Simulation summary

- cubic perovskite NaMoO3, thickness: 50: FDTD VLT 70.6 %, T_sol 46.4 %, spectral selectivity 1.52